Computed values

Q: What does r2SCAN+rVV10 give for perovskite KTaO3 ((111) film at 0% biaxial strain, space group Pm-3m) (remark: not checked against measurements)?
A: The effective coordination number of Ta is 6, the largest displacement of Ta from its ideal site is 0.00 Å and the largest displacement of O from its ideal site is 0.00 Å.

Task: estimate the r2SCAN result for B on Be's site in wurtzite BeO in P63mc (charge -3, atom: O with 1 B at 1.38 Å and 2 Be at 1.53 to 1.57 Å, 1.4 Å from the defect).
Answer: Bader charge of O (ground state) -1.71 e and change in the Bader charge of O (from the perfect crystal) 0.01 e

Task: estimate the PW6B95-D3(BJ)//ωB97X-D3(BJ) result for the reactant complex of the gas-phase protolysis Pt(MeCp)(CH3)2(OH) + H2O → Pt(MeCp)(CH3)(OH)2 + CH4 (singlet) (remark: not checked against measurements).
Answer: enthalpy at 298 K relative to the separated reactants -38.8 kJ/mol

Q: What does r2SCAN give for an O atom (bonded to 3 Ga; 3.28 Å from the defect) at an O vacancy (charge +2; the missing O was bonded to 2 Ga and 1 Zn; nearest metals Zn at 2.2 Å, Ga at 2.9 Å, Ga at 3.4 Å, Ga at 3.4 Å and Zn at 3.4 Å) in a-Ga-Zn-O (cation ratio Ga:Zn = 2:1) (remark: not checked against measurements; a learned potential made the glass; includes a lasting rearrangement of the glass; without the cell's charged background, about 0.2 eV higher per unit of positive charge; with the core hole its sign may differ)?
A: The initial-state O 1s binding-energy shift (relative to its element's mean in the defect-free film) is 0.79 eV and the initial-state O 1s binding-energy shift (relative to the same atom without the defect) is -0.03 eV.

Task: estimate the r2SCAN on HSE06 geometries result for a defect pair of a Mg substitutional on Ga and a Zn substitutional on Ga (Mg(Ga)–Zn(Ga)) in β-Ga2O3 in C2/m (charge -1, spin 1/2, on the Ga site with 4 O at a mean 1.84 Å and the Ga site with 6 O at a mean 2.00 Å, about C1 symmetry, nucleus: O with 3 Ga at 1.86 to 1.99 Å, 2.53 Å from the atom with the most spin).
Answer: quadrupole coupling eQVzz/h of ¹⁷O 3.04 MHz and net spin on the atom (in its Voronoi cell) 0.149 electrons

Task: estimate the r2SCAN+rVV10 result for the reaction Si-O + HCl → Si-Cl + H-O of one molecule with one Si-O bond in SiO2 (amorphous, densified) (at one 1.64 Å bond picked for a low transition state, with the attacked Si bonded to 4 O, and the leaving O to 2 Si at an angle of 133° to the bond) (remark: the glass is a bond-switching model).
Answer: computed gap of the cell at Γ (before the molecule comes) 6.13 eV, computed gap of the cell at Γ (with the molecule beside it, before it reacts) 5.92 eV and computed gap of the cell at Γ (in the product) 5.69 eV

Task: estimate the r2SCAN+rVV10 result for Cl2 (one molecule) on free-standing h-BN monolayer with a mono-H-terminated 13-atom pore (the three rings about one B, 9 rim atoms) (remark: r2SCAN+rVV10 missed its lab check on the few such cases measured).
Answer: adsorption energy (in its physisorption well, negative if bound) -0.340 eV

Q: What does PBEsol ΔSCF on r2SCAN+rVV10 geometries give for a C atom (bonded to 2 H, C and Ga; C-C 1.52 Å, C-Ga 2.03 Å) of intact adsorbed GaEt3 on hydroxylated m-ZrO2(-111) at a bridging OH coverage of 4.5 nm⁻² (coverage 0.75 per nm²) (remark: its lab check passed, but had no case like this; a bond of the surface opens)?
A: The core-level C 1s binding energy (from the vacuum level of the adsorbate-free surface, calibrated to one measured line) is 288.43 eV.